Computed values

| formula | space group | system | theory | remark | result |
|---|---|---|---|---|---|
| interstitial H in amorphous In-Ga-Zn oxide (In:Ga:Zn = 10:1:1) | - | - | HSE06 (relaxed in HSE06) + transition-state theory with r2SCAN prefactors | a learned potential made the glass; the activation energy is too high, to judge by measurements | sample-to-sample spread (σ) of the diffusion activation energy Ea, q = +1, over 100–400 °C 0.15 eV |
| monoclinic HfO₂(-111) after fluorination to a coverage of 18.3 F/nm² | - | one impact of a neutral 25 eV Ar atom, incident at 55° from the normal, on a line that passes 1.85 Å from F 1.2 Å above the top and 0.91 Å from F 0.9 Å above the top, slab at 0 K | r2SCAN molecular dynamics | not checked against measurements; one trajectory, not a mean | θ_out of reflected Ar w.r.t. the surface normal 53 °; total scattering angle of reflected Ar with respect to the incident beam direction 72 ° |
| aqueous cleavage of the Si-C bond of Si(OH)2-CH2 in the ring Si(OH)2CH2(SiH2CH2)2 (a cluster model of SiC or SiCO) by HF2⁻ | - | with 3 extra explicit water molecules and 1 M etchant, via an associative route | ωB97M-V/SMD//B3LYP-D4 | this method missed its lab check | Gibbs free energy of the reactant complex relative to the separated reactants at 25 °C 16.2 kJ mol⁻¹; activation free energy from the separated reactants to the first transition state (Si–F bond formation) at 25 °C 76.3 kJ mol⁻¹; Gibbs free energy of the intermediate (adduct) relative to the separated reactants at 25 °C 54.9 kJ mol⁻¹; relative Gibbs energy of TS2 at 25 °C (Si-C cleavage and 3 H transfers, separated reactants = 0) 153.0 kJ mol⁻¹; G(product complex) − G(separated reactants) at 25 °C -77.2 kJ mol⁻¹ |
| adsorbate-free Si(111) 2×2 reconstruction with adatoms and rest atoms | - | etch step CCl4(g) → CCl3 (on 1 Si) + Cl (on 1 Si) (CCl4 breaking its C-Cl bond), 1.54 nm² surface cell | r2SCAN+rVV10 | - | zero-point correction to the activation barrier from the adsorbed state -0.02 eV; ZPVE correction to the saddle-point energy relative to isolated reactants -0.01 eV; ΔZPE of adsorption before reaction 0.01 eV; ZPVE correction to ΔE_rxn (product relative to separated reactants) 0.02 eV |
| the reaction N2O* → N2* + O* on Mo(110) precovered with 4.5 N(CH3)2 per nm² | - | 1.12 nm² cell | optB88-vdW//rev-vdW-DF2 | the same calculation in rev-vdW-DF2 missed its lab check on clean surfaces' barriers; the barrier may be far too high, as the path may not begin at the reactant's lowest pose; the barrier may be far too high, as the top wasn't joined to the reactant; any barrier to entering the layer is left out; no saddle, as the path falls straight to the products | energy of the highest point on the proposed path relative to the gas-phase reactant -1.97 eV |
| alpha-quartz SiO2 | P3221 | C on O's site next to interstitial K, net spin 2 μB at charge +1 and 1 μB at charge 0, in a metastable form at charge 0 | r2SCAN + one-dimensional multiphonon theory with HSE06 coupling | the carrier changes its orbital on the way; other routes probably dominate; such values missed their lab check badly, and real capture can be far faster | direct MPE hole capture cross section at 300 K (initial charge 0) 1.2e-22 cm² |
| rock-salt MgO | - | point defect V_Mg, spin-polarized, total moment 1 μB at charge state -1 and 0 μB at charge state -2 | DD-r2SCAN | such values missed their lab check | Franck–Condon shift dFC in charge state -1, from the geometry of charge state -2 1.41 eV; SHR in charge state -1, from the geometry of charge state -2 22; energy of the effective phonon mode at charge -1, 1D configuration coordinate for the -1/-2 transition 56 meV; Franck–Condon shift dFC in charge state -2, from the geometry of charge state -1 1.66 eV; SHR in charge state -2, from the geometry of charge state -1 24; energy of the effective phonon mode at charge -2, 1D configuration coordinate for the -1/-2 transition 64 meV |
| interstitially incorporated Sn in H-containing amorphous SiOCN (11% H) | - | electron chemical potential at midgap | DD-PBE0 on r2SCAN geometries | not checked against measurements; the glass is a bond-switching model; no lower charge was tried | thermodynamically stable charge state 0.00 e |
| β-Si₃N₄(0001) covered with NH₂ (6.0 nm⁻²) and NH (6.0 nm⁻²) | - | loss peak (mostly the N-H stretch of weakly hydrogen-bonded NH bonded to two Si) in the infrared difference spectrum (after less before, reacting groups only, field normal to the surface, 20 cm-1 line width) of the step N-H* + Ru(EtCp)(dmpd) → N-Ru(EtCp)* + Hdmpd (dmpd = 2,4-dimethylpentadienyl), cell area 1.5 nm² | r2SCAN+rVV10 | not checked against measurements; the product may have lower forms | IR intensity loss per cell (equivalent single line of the same peak height) 6.7 km/mol |
| B-O cleavage by aqueous OH⁻ etchant in a B(OH)₂-OSi(OH)₃ cluster model of BSG (borosilicate glass) | - | with 2 extra explicit water molecules and 1 M etchant, via an associative route | ωB97M-V/SMD//B3LYP-D4 | this method missed its lab check | electronic energy of the reactant complex relative to the isolated reactants -99.6 kJ mol⁻¹; ΔE‡_el (separated reactants → TS1, B-O bond formation) -67.4 kJ mol⁻¹; electronic energy ΔE of the first intermediate (an adduct) with the separated reactants as zero -68.1 kJ mol⁻¹; ΔE(TS2, 2 H transfers) relative to separated reactants -57.4 kJ mol⁻¹; electronic energy of the addition intermediate Int2 relative to the separated-reactant asymptote -116.6 kJ mol⁻¹; electronic energy of TS3 (B-O bond cleavage) relative to the separated reactants -67.3 kJ mol⁻¹ |
| reaction Hf(N(CH₃)₂)4(g) + Si₂H₆(g) → Hf(N(CH₃)₂)3(SiH₃)(g) + SiH₃N(CH₃)₂(g) | - | - | ωB97M-V//ωB97X-D3(BJ) | not checked against measurements | reaction enthalpy ΔHr (298 K) 32.0 kJ mol⁻¹; Gibbs free energy of reaction at 100 °C and 1 bar 27.8 kJ mol⁻¹; Gibbs free energy of reaction at 200 °C and 1 bar 26.2 kJ mol⁻¹; Gibbs free energy of reaction at 300 °C and 1 bar 24.5 kJ mol⁻¹; Gibbs free energy of reaction at 400 °C and 1 bar 22.8 kJ mol⁻¹ |
| a-GaZnO (Ga:Zn = 2:1) | - | Ga atom (bonded to 4 O; 3.26 Å from the defect) at an O vacancy holding two H (charge +2; as one H on metal and a hydroxyl; the missing O was bonded to 2 Ga and 2 Zn; nearest metals Ga at 1.7 Å, Ga at 2.3 Å, Zn at 2.4 Å, Zn at 2.5 Å and Ga at 3.5 Å) | r2SCAN | such values missed their lab check; a learned potential made the glass | C_Q(⁷¹Ga) -8.7 MHz; quadrupolar asymmetry parameter ηQ 0.58 |
| F replacing one S atom in isolated 1L pentagonal PdS₂ | - | - | HSE06 | - | favored charge state with the Fermi energy at the gap centre 0.00 e; maximum stable charge state 0.00 e; minimum stable defect charge q_min -1 e |
| hydroxylated wz-ZnO(0001) (5.6 μ-OH nm⁻²) | - | adsorbed product of the step OH* + AcOH → OAc* + H2O, θ = 0.92 nm⁻² | r2SCAN on r2SCAN+rVV10 geometries | the slab has an unscreened polarization field; the product may have lower forms | ΔE_vac (adsorbate-covered minus adsorbate-free surface) 0.61 eV |
| A-La₂O₃ | - | point defect Hᵢ, charge -1, D3d symmetry, local vibrational mode: the highest of 3, 2-fold degenerate | HSE06 at r2SCAN's lattice | - | vibrational wavenumber in the harmonic approximation using a cell with 70 sites and a single k point 1032 cm-1 |
| bare GaN(10-10) | - | surface Ga atom (bonded to 3 N, and to N of the adsorbate; level with the adsorbate-free surface's top heavy atom; Ga-N 1.87 to 1.96 Å, Ga-adsorbate N 2.01 Å) beside intact adsorbed Ti(NMe2)4, coverage 1.01 per nm² | r2SCAN ΔSCF on r2SCAN+rVV10 geometries | its lab check passed, but had no case like this; partly dissociated, with a bond stretched by over 18%; its calibration, in a metal, may not carry over | Ga 2p3/2 binding energy (referenced to the vacuum level of the adsorbate-free surface, calibrated to one measured line) 1121.51 eV |
| rutile TiO₂ supercell (16 formula units) with 1 Sc and 1 Sb substituting for Ti atoms | - | lowest arrangement found, stress-free, space group Fmmm, the ideal rutile cell's axes a ≤ b | LDA | not checked against measurements; functionals disagree on whether it's polar; undoped rutile TiO2 comes out much too soft; includes local shifts around the defects | polarization estimated from nominal ionic charges 0.0 μC/cm² |
| F-43m AlP containing 7.6×10²⁰ cm⁻³ of O_P defects (3.12% of P sites) | - | neutral impurities periodically arranged on sites of 3m symmetry, undoped crystal's r2SCAN cell dimensions, no spin-orbit interaction | HSE06 on r2SCAN geometries | not checked against measurements | theoretical EC − EV of the undoped host 2.285 eV |
| gaseous Mn(iPr-amd)2 | - | name: bis(N,N'-diisopropylacetamidinato)manganese | binary-encounter-Bethe (BEB) theory on Hartree-Fock orbitals with an ωB97M-V threshold | not checked against measurements; its ionization threshold is unsure | total cross section for ionization by electron impact at 50 eV 48.0 Å²; total cross section for ionization by electron impact at 70 eV 51.5 Å²; total cross section for ionization by electron impact at 100 eV 50.8 Å²; total cross section for ionization by electron impact at 200 eV 41.0 Å²; total cross section for ionization by electron impact at 500 eV 24.4 Å²; total cross section for ionization by electron impact at 1000 eV 14.9 Å² |
| gas-phase dissociation SeH(hmds)⁺ → SeH⁺ + hmds | - | hmds: bis(trimethylsilyl)amido | ωB97M-V//ωB97X-D3(BJ) | not checked against measurements | dissociation energy at 0 K 4.94 eV |
| pristine Al(111) surface | - | reaction AlCl3 → AlCl2* + Cl* (dissociative adsorption), 1.10 nm² surface cell | r2SCAN+rVV10 | - | TS bond length of the Al–Cl bond that is cleaved 3.43 Å; lower bound on the imaginary mode frequency at the first-order saddle point 32 cm-1 |
| Mo3Si | Pm-3n | Pd on Mo's site, rich limits set by the pure elements or spontaneous vacancies, ignoring other compounds | PBEsol on r2SCAN geometries | not checked against measurements | solution energy of Pd under Mo-rich conditions, relative to bulk Pd 1.41 eV; solution energy of Pd under Si-rich conditions, relative to bulk Pd 0.91 eV |
| a-InZnO (In:Zn = 2:1) | - | Zn atom (bonded to 4 O; 2.76 Å from the defect) at interstitial H (charge +1; as a hydroxyl; nearest metals Zn at 2.4 Å, In at 2.6 Å, Zn at 2.8 Å, In at 2.9 Å and In at 2.9 Å) | LAK on r2SCAN geometries | such values missed their lab check; a learned potential made the glass; the sign means little, as η is near 1 | C_Q(⁶⁷Zn) -14.7 MHz |
| elementary step O₃* → O₂* + O* on CH₂CHCH₂-covered Rh(211) with 2.8 preadsorbed CH₂CHCH₂ per nm² | - | surface cell area 1.07 nm² | optB88-vdW//rev-vdW-DF2 | not checked against measurements; an adsorbed state may be short-lived; it may split as it lands; the layer rearranges into a higher form than its reference, and a lower one may exist | ΔEr (each adsorbed species calculated separately) -2.53 eV |
| F-43m BP containing 6.7×10²⁰ cm⁻³ of Ge_B defects (1.56% of B sites) | - | periodic dopants in charge state q = 0, undoped lattice parameters from r2SCAN, w/o SOC | TASK on r2SCAN geometries | not checked against measurements | EF − EC 0.178 eV |
| TiAl intermetallic | P4/mmm | L1₀ lattice, sheared in the [110] direction on the (001) plane, remaining stresses relaxed | PBEsol | - | true stress in shear at 1.4% strain 1.68 GPa; true stress in shear at 3.5% strain 4.16 GPa; true stress in shear at 7% strain 8.03 GPa; true stress in shear at 10.5% strain 11.4 GPa; true stress in shear at 14% strain 14.0 GPa; true stress in shear at 17.5% strain 15.8 GPa |
| Y₂Si₂O₇ (amorphous) | - | one H2O molecule, lowest-energy interstitial site of one cell, centre 2.49 Å from the nearest pristine host atom, shortest contact with the host H···O 1.58 Å, static configuration | r2SCAN+rVV10 | a learned potential made the glass; for the intact gas, which may also react with the glass | 7th highest guest harmonic frequency in the frozen-host approximation 360 cm-1; 8th highest guest harmonic frequency in the frozen-host approximation 330 cm-1; 9th highest guest harmonic frequency in the frozen-host approximation 250 cm-1 |
| a-InZnO (In:Zn = 5:1) | - | In atom (bonded to 5 O; 3.56 Å from the defect) at an O vacancy holding one H (charge +1; as H on metal; the missing O was bonded to 3 In; nearest metals In at 1.9 Å, In at 2.0 Å, In at 2.1 Å, In at 3.6 Å and In at 3.7 Å) | LAK on r2SCAN geometries | such values missed their lab check, which had only other elements; a learned potential made the glass | ¹¹⁵In NQCC (C_Q) -413 MHz |
| the gas-phase silylation SiH(N(CH3)2)3 + Si2H6 → CH3N(CH3)SiH(SiH3)N(CH3)CH3 + SiH3N(CH3)2 | - | - | r2SCAN-D4//ωB97X-D3(BJ) | not checked against measurements | reaction enthalpy ΔHr (298 K) 34.9 kJ mol⁻¹ |
| an extra Ag atom in hydrogenated amorphous silicon carbonitride (SiCN:H) with 39% H | - | charge +1, mean over cells | r2SCAN | the glass is a bond-switching model | Q_Bader(Ag) at the initial minimum of the migration path 0.55 e; total spin magnetic moment at the initial NEB endpoint 0.0 μB; first-neighbor distance of Ag at the starting point of the migration path 2.25 Å; host strain energy at the start of the migration path 0.42 eV |
| PtAl₂ intermetallic | Fm-3m | O at a vacancy of Pt near Pt on Al's site | LAK + defect scattering theory | not checked against measurements | Δρ0/c in the dilute limit 17.4 μΩ cm per at.% |
| cobalt silicide (CoSi₂) | Fm-3m | randomly placed Sn atoms on Si sites, c = 5.8/100 per lattice site, or 9% relative to Si sites only | r2SCAN on PBEsol geometries | - | electronic density of states at the Fermi energy, N(EF) 0.32 states/(eV atom) |